compound; symmetry; functional; remark; result
Cr7Ge; Pm-3, no. 200; r2SCAN meta-GGA; -; "D_calc 7.778 g cm⁻³; average nearest-neighbor distance ⟨d_NN⟩ 2.311 Å; a-axis lattice constant 4.534 Å; average first-shell bond length around the Cr site 2.621 Å"
VNi3; P63/mmc; HSE06 hybrid DFT; doubtful: a missing or small moment may come from starting with too little spin, or none; E_f -0.09 eV/atom
Ag2TcF6; P-3m1; WC; doubtful: the average over energy may be far from the value at the Fermi level itself, and can even change the other way; electronic DOS in a window of about ±0.2 eV centered on the Fermi energy 1.602 states/eV per atom
ZrTiSi3; Cmmm, no. 65; GGA-PBEsol; -; Debye temperature (elastic) 509.3 K